First-principles data

Formula & Space group & Method & Magnetic moment per atom [μB per atom] \\
\hline
CsBr2Cl5 & P-1 & r2SCAN+rVV10 & 0.00 \\
HgCd₂ZnSe₄ & #121 & r2SCAN+rVV10 & 0.00 \\
PbThMo₁₀Re₂Se₄S₁₂ & #2 & DFT (r2SCAN) & 0.00 \\
ordered PtSe₀.₂₅S₀.₇₅ & #111 & DFT (r2SCAN) & 0.00 \\
Tl₂SnSiTe₄ & #14 & r2SCAN+rVV10 & 0.00 \\
BS & #12 & HSE06+D3 & 0.00 \\
tetragonal InTe & #140 & r2SCAN+rVV10 & 0.00 \\
KBe₄As₃ & #123 & DFT (r2SCAN) & 0.00 \\
MoTc₆Co & #187 & DFT (r2SCAN) & 0.00 \\
RaPt & #194 & DFT (r2SCAN) & 0.00 \\
CoCr(BO₃)₂ & #13 & r2SCAN+U & 0.00 \\
Hf₄Be₄AlGe₃ & #187 & DFT (PBEsol) & 0.00 \\
Pd3S4 & Fd-3m & DFT (r2SCAN) & 0.00 \\
ZnSb₂ & #14 & DFT (r2SCAN) & 0.00 \\
Hf₂ZrN₄ & #227 & DFT (r2SCAN) & 0.00 \\
Zr₂RhIr₃Zn₂ & #224 & DFT (r2SCAN) & 0.00 \\